Computed values

We ran HLE17 on a neutral Pd vacancy (next to 12 Pd) in RuPd7 (space group Fm-3m) (32-atom cell) and found that its density of states within about 0.4 eV of the Fermi level is 1.619 states/eV per atom. We ran LDA on MgNi2 (space group Fd-3m) and found that its density of states within about 0.4 eV of the Fermi level is 0.862 states/eV per atom. We ran r²SCAN on Al8As3PSb4 (space group R-3m, rhombohedral) and found that its density of states within about 0.4 eV of the Fermi level is 0.325 states/eV per atom and its energy of mixing from Al2AsSb and Al2PSb in the R-3m structure is 3.011 meV/atom. When a silver-on-platinum substitution (Ag_{Pt}) (next to 3 Al and 6 Hf) in HfPtAl (space group P-62m, hexagonal) (1 in every 9 substituted) is calculated with r²SCAN, the density of states within about 0.4 eV of the Fermi level is 0.342 states/eV per atom. When a lithium-on-aluminum substitution (Li_{Al}) in beta-cobalt aluminide (1 in every 16 substituted) is calculated with PBEsol, the density of states within about 0.4 eV of the Fermi level is 0.386 states/eV per atom. When a neutral zirconium self-interstitial (Zr_{i}) in Zr5In3 (space group P63/mcm, hexagonal) (32 atoms per supercell) is calculated with rMS-RPBEl, the density of states within about 0.4 eV of the Fermi level is 0.994 states/eV per atom. When Zn2PSb3 (space group Cmc21, orthorhombic) is calculated with PBEsol, the density of states within about 0.4 eV of the Fermi level is 0.239 states/eV per atom. We ran r²SCAN+SOC on SrPd4Si (space group Pmma, orthorhombic) and found that its density of states within about 0.4 eV of the Fermi level is 0.325 states/eV per atom. When the neutral germanium vacancy (Vac_{Ge}) (next to 2 Ge and 8 Mo) in VMo4Ge3 (space group C2/c, monoclinic) (32 atoms per supercell) is calculated with PBEsol, the density of states within about 0.4 eV of the Fermi level is 0.695 states/eV per atom. We ran r²SCAN on the neutral zinc vacancy (V_{Zn}) (next to 4 Rh and 4 Zn) in Sr2Rh5Zn5 (space group Pmmm, orthorhombic) (24 atoms per supercell) and found that its density of states within about 0.4 eV of the Fermi level is 0.635 states/eV per atom. We ran r²SCAN on a nickel-on-gold substitution (Ni_{Au}) in Au2Cu3 (space group P4/m, tetragonal) (1 in every 12 substituted) and found that its density of states within about 0.4 eV of the Fermi level is 0.283 states/eV per atom. We ran LDA on Si11C (space group P-4m2, tetragonal) and found that its density of states within about 0.4 eV of the Fermi level is 0.060 states/eV per atom. When O substituting for N (next to 2 Hf and 4 Ti) in HfTi7C2N2 (space group Pmm2) (1 in 6) is calculated with PBEsol, the density of states within about 0.4 eV of the Fermi level is 0.572 states/eV per atom. We ran r²SCAN on a silver-on-indium substitution (Ag_{In}) in ZrIn6 (space group Fm-3m, cubic) (1 in every 24 substituted) and found that its density of states within about 0.4 eV of the Fermi level is 0.482 states/eV per atom. When Mg3Y3Au2Al (space group P31m) is calculated with r²SCAN, the density of states within about 0.4 eV of the Fermi level is 0.566 states/eV per atom. We ran r²SCAN on Mo substituting for Ru (site 1 of 2) in Ba4LaRu3O12 (space group R-3m) (1 in 6) (remark: not the ground state) and found that its density of states within about 0.4 eV of the Fermi level is 0.322 states/eV per atom, its spin polarisation near the Fermi level is -67.88 %, its net spin moment of the cell is 8 μB and its largest spin moment on one atom is 1.151 μB. When La2FeZnO6 (space group R-3, rhombohedral) is calculated with r²SCAN+rVV10 (remark: doubtful: the cell's symmetry or starting geometry may have kept it from a lower structure), the density of states within about 0.4 eV of the Fermi level is 0.150 states/eV per atom and the spin polarisation near the Fermi level is 96.87 %. We ran HSE06 on a neutral Rh-on-Ni antisite in TaRhNi4 (space group F-43m) (24-atom cell) and found that its density of states within about 0.4 eV of the Fermi level is 0.592 states/eV per atom. When SnGe (space group P-1, triclinic) is calculated with r²SCAN, the density of states within about 0.4 eV of the Fermi level is 0.048 states/eV per atom. We ran r²SCAN on the neutral silver vacancy (V_{Ag}) (next to 7 Ag, 2 Au and 2 Zn) in Au3Ag7Zn (space group P3, trigonal) (33 atoms per supercell) and found that its density of states within about 0.4 eV of the Fermi level is 0.252 states/eV per atom. When LaCu2GeSi (space group I4mm, tetragonal) is calculated with vdW-DF3-opt2, the density of states within about 0.4 eV of the Fermi level is 0.281 states/eV per atom. We ran r²SCAN+SOC on CaScPt2Ga2 (space group P-3m1, trigonal) and found that its density of states within about 0.4 eV of the Fermi level is 0.520 states/eV per atom. We ran HSEsol on a germanium-on-arsenic substitution (Ge_{As}) in In2PAs (space group P4/mmm, tetragonal) (1 in every 8 substituted) and found that its density of states within about 0.4 eV of the Fermi level is 0.405 states/eV per atom. When the neutral selenium vacancy (V_{Se}) (3-fold site) in Ta2SnSe4 (space group Cm, monoclinic) (35 atoms per supercell) is calculated with BEEF-vdW, the density of states within about 0.4 eV of the Fermi level is 0.391 states/eV per atom.